| Formula | Space group | Case | Method | Remark | Result |
|---|---|---|---|---|---|
| gas-phase ion-pair dissociation e⁻ + SeF3 → SeF2⁺ + F⁻ + e⁻ | - | - | CCSD(T)//ωB97X-D3(BJ) | not checked against measurements | thermochemical threshold energy at 0 K 9.12 eV |
| AlCl2F(ads) → AlCl2(ads) + F(ads) on IrAl(110) with mixed Al/Ir termination | - | - | rev-vdW-DF2 | this method puts whole depositions too far uphill | reaction energy (each species adsorbed separately) 0.75 eV |
| In-Ga-Zn oxide (amorphous, 1:2:1 metal atomic ratio) | - | O atom (bonded to 3 In and 1 Ga at 1.95 to 2.22 Å), no defects, quench #3 | HSE06 on r2SCAN geometries | such values missed their lab check; a learned potential made the glass | quadrupole coupling C_Q of ¹⁷O 1.52 MHz |
| gas-phase ligand exchange GeCl4 + Al(N(CH3)2)3 → GeCl3N(CH3)2 + Al(N(CH3)2)2Cl | - | - | PBE0-D3(BJ)//ωB97X-D3(BJ) | not checked against measurements | reaction enthalpy at 298 K -52.6 kJ/mol |
| wurtzite InN | P63mc | Ni on In's site, with the pure elements as reservoirs | HSE06 | an unsure finite-size correction; a hybrid suits this metal reservoir poorly; not checked against measurements | formation energy with Fermi level in mid gap 1.77 eV; most stable charge with Fermi level in mid gap 0.00 e; formation energy with Fermi level at valence band top (charge +3) 1.24 eV; formation energy with Fermi level at valence band top (charge 0) 1.77 eV |
| ordered In0.125Al0.875N | Cm | Pb substitutional on In, atomically ordered alloy | r2SCAN with HSE06 band edges | such peaks were too low in GaN; this method missed its lab check on levels | emission peak if radiative (hole capture at charge 0) 2.60 eV |
| ZnH(C2H5)···AlH2(C2H5) product complex formed by gas-phase ligand exchange between Zn(C2H5)2 and AlH3 | - | multiplicity = 1 | ωB97X-D3(BJ) | - | entropy at 298 K and 1 bar relative to the separated reactants -143.3 J/(mol K); Zn-Al distance (additional bond between the two reactants) 2.52 Å; Zn-Al Mayer bond order (additional bond between the two reactants) 0.34; Zn-H distance (additional bond between the two reactants) 1.76 Å; Zn-H Mayer bond order (additional bond between the two reactants) 0.47; total Hirshfeld charge on the first reactant's atoms 0.07 e |
| β-Si3N4 | P63/m | interstitial C, charge 0, spin 1, about Cs symmetry, nucleus: Si with 3 N at 1.71 to 1.74 Å and 1 C at 1.86 Å, 2.35 Å from the atom with the most spin | HSE06 | - | net spin on the atom (in its Voronoi cell) 0.054 electrons; net s spin on the atom (in its PAW sphere) 0.009 electrons; net p spin on the atom (in its PAW sphere) 0.018 electrons; net d spin on the atom (in its PAW sphere) 0.009 electrons |
| amorphous In-Ga-Zn oxide (In:Ga:Zn = 3:2:1) | - | Ga atom (neighbours O at 1.79, 1.84, 1.87 and 1.87 Å; nearest metal Ga at 3.08 Å; 2.82 Å from the defect) at interstitial H (charge +1; as a hydroxyl; nearest metals Ga at 2.4 Å, In at 2.6 Å, Zn at 2.6 Å, Ga at 2.8 Å and In at 3.1 Å) | HSE06 ΔSCF on r2SCAN geometries | not checked against measurements; a learned potential made the glass; without the cell's charged background, about 0.2 eV higher per unit of positive charge | core-level Ga 2p binding-energy shift (relative to its element's mean in the defect-free film) -0.40 eV |
| C on O's site near the interface of amorphous Al2O3 on amorphous InGaZnO4 | - | 1.2 Å into the amorphous InGaZnO4 from interface 1 | HISS | one site in one model; one charge is only metastable; the glass itself may hold the carrier; includes a wider rearrangement of the stack; the same calculation in HSE06 missed its lab check | transition level above valence band of amorphous InGaZnO4 (+4/+3) 4.54 eV; transition level above valence band of amorphous InGaZnO4 (+4/0) 3.59 eV |
| bare Cu(111) | - | reaction [C5H9O2]* + Hf(NMe2)4 → NMe2* + [C5H9O2]Hf(NMe2)3* (Hf(NMe2)4 = tetrakis(dimethylamido)hafnium) at a full inhibitor layer of pivalic acid (bound by tBuCOOH → C5H9O2* + ½ H2; 3.4 per nm²), 1.48 nm² cell, gas at 10 Pa | transition-state theory on r2SCAN+rVV10 | not checked against measurements; from a constrained structure, not a true saddle; with estimated vibrations | log10 of the net rate per site in s⁻¹, ignoring competing reactions (150 °C) -22.1; log10 of the net rate per site in s⁻¹, ignoring competing reactions (250 °C) -19.0; log10 of the net rate per site in s⁻¹, ignoring competing reactions (350 °C) -17.1 |
| gas-phase ion-pair formation e⁻ + Si(OH)2(OEt)2 → Si(OH)2(OEt)⁺ + OEt⁻ + e⁻ | - | - | PBE0-D3(BJ)//ωB97X-D3(BJ) | not checked against measurements | thermochemical threshold energy at 0 K 9.97 eV |
| M-phase (P21/c) Hf0.5Zr0.5O2 (110) film with 8 layers of metal ions and vacuum on both sides | - | interleaved Hf and Zr planes, top and bottom surfaces each with 5 H2O adsorbed per 38 Å² cell | one-shot HSE06 on r2SCAN+rVV10 orbitals and geometries | not checked against measurements | energy relative to the bulk monoclinic (P21/c) phase and free H2O at 0 K -190.9 meV per cation; energy of the crystal that it was cut from relative to the bulk monoclinic (P21/c) phase 0.1 meV per cation |
| the second transition state in the aqueous cleavage of the W-O bond of WO2(OH)-OWO2OH (a cluster model of WO3) by HF2⁻ with NH4⁺ | - | 3 further explicit waters, etchant at 1 mol/L, its parts already together, a path on which the metal first binds the new group; at this point: W-F forms and H transfer | ωB97M-V/SMD//B3LYP-D4 | - | W-O Wiberg bond order (bond to the leaving group) 0.76; intrinsic atomic orbital charge on the central W 2.15 e; intrinsic atomic orbital charge on the leaving O -0.84 e |
| one Na atom on free-standing monolayer 1T-ZrS2 with one S vacancy in the upper face | - | - | rev-vdW-DF2 on r2SCAN+rVV10 geometries | the same calculation in r2SCAN+rVV10 missed its lab check | energy relative to the free atom (at the transition state for passing through) 0.74 eV; energy relative to an adatom on the pristine sheet (at the transition state for passing through) 3.19 eV |
| c-BN | - | Ru in an interstitial position | r2SCAN | the spin is unsure; a lower state may be missing | local moment on the Ru atom (charge -1, in its PAW sphere) 0.66 μB |
| step in which adsorbed WO2Cl2 and adsorbed Si react to give adsorbed WO2Cl and adsorbed SiCl on W(110) | - | - | harmonic transition-state theory on optB88-vdW//rev-vdW-DF2 | the same calculation in rev-vdW-DF2 missed its lab check on barriers; a pose with a barely broken bond is lower | log10 of the forward rate constant in s⁻¹ (200 °C, per site at unit coverages) 6.7; log10 of the forward rate constant in s⁻¹ (300 °C, per site at unit coverages) 7.8; log10 of the forward rate constant in s⁻¹ (400 °C, per site at unit coverages) 8.5 |
| β-Ga2O3 (C2/m) with W on 2.5% of the Ga sites (9.5×10²⁰ cm⁻³) | - | periodic array of neutral dopants, site beside 6 O, at the undoped r2SCAN lattice, no spin-orbit coupling | LAK on r2SCAN geometries | not checked against measurements; dopant states pin the Fermi level, so the carrier count is an estimate | band velocity relative to the undoped band's (corrected for the array's band folding, conduction band, at the level that one electron per dopant would reach) 0.99; spectral weight kept by the unfolded band (conduction band, at the level that one electron per dopant would reach) 98 %; share of the band on W (conduction band, at the level that one electron per dopant would reach) 0.8 %; share of the band on the replaced atom before doping (conduction band, at the level that one electron per dopant would reach) 1.3 % |
| hydroxylated m-ZrO2(-111) with 4.5 bridging OH/nm² | - | reaction O-[C3H9Si]* + Hf(NMe2)4 → O-Hf(NMe2)3* + [C3H9Si]NMe2 (Hf(NMe2)4 = tetrakis(dimethylamido)hafnium) at a full inhibitor layer of (dimethylamino)trimethylsilane (bound by SiMe3(NMe2) + H* → SiC3H9* + C2H7N; 3.0 per nm²), less one molecule per cell,, supercell area of 1.33 nm² | r2SCAN+rVV10 | not checked against measurements | reaction energy (from the separated reactants to the adsorbed products) -0.06 eV |
| monoclinic HfO2 | P21/c | interstitial N, charge +2, spin 1/2, about C1 symmetry, nucleus: Hf with 7 O at 2.03 to 2.26 Å and 1 N at 2.93 Å, 2.93 Å from the atom with the most spin | PBEsol on HSE06 geometries | the isotropic part lacks core polarization | isotropic ¹⁷⁷Hf hyperfine coupling a 26.3 MHz; axial ¹⁷⁷Hf hyperfine coupling b (A∥ = a + 2b) 2.02 MHz |
| Mo(110) (clean surface) | - | reaction MoO2Br2 → MoO2Br2* (between the inhibitors) at a full inhibitor layer of bis(dimethylamino)dimethylsilane (bound by SiMe2(NMe2)2 → SiC6H17N2* + ½ H2; 2.0 per nm²), in-plane cell area 1.54 nm², pressure of the gas 10 Pa | transition-state theory on r2SCAN+rVV10 | not checked against measurements; from a constrained structure, not a true saddle; the adsorbed precursor is ionized, so this holds only at about one per cell; the inhibitors move aside, over an unknown barrier; the top may be a constrained point on the way into the layer; with estimated vibrations | log10 of the net rate per site in s⁻¹, ignoring competing reactions (250 °C) 4.1; log10 of the net rate per site in s⁻¹, ignoring competing reactions (400 °C) 4.1; log10 of the net rate per site in s⁻¹, ignoring competing reactions (550 °C) 4.0 |
| amorphous In-Ga-Zn oxide (In:Ga:Zn = 10:1:1) | - | O atom (bonded to 4 In; 2.95 Å from the defect) at interstitial H (charge +1; as a hydroxyl; nearest metals In at 2.5 Å, In at 2.6 Å, In at 2.6 Å, In at 2.9 Å and In at 3.1 Å) | HSE06 on r2SCAN geometries | such values missed their lab check; a learned potential made the glass | quadrupole coupling C_Q of ¹⁷O -2.47 MHz |
| adsorbed HCl on bare Ni(111) | - | molecular adsorption, coverage 1.20 nm⁻² | rev-vdW-DF2 | at best metastable, as a reacted form is lower in r2SCAN+rVV10 | shortest bond from adsorbate Cl to surface Ni 2.56 Å |
| 3C-SiC | - | Fe in an interstitial position, neutral defect with 2 unpaired electrons | HSE06 | from a small supercell, whose images affect the defect strongly | on-site force constant of Fe (softest direction) 18.3 eV/Å²; on-site force constant of Fe (intermediate direction) 23.0 eV/Å²; on-site force constant of Fe (stiffest direction) 23.0 eV/Å² |